DFT results

* BiGaHf₂Ti₄O₁₆ [P-1, No. 2]: r2SCAN+rVV10 net magnetic moment μ 0.00 μB/atom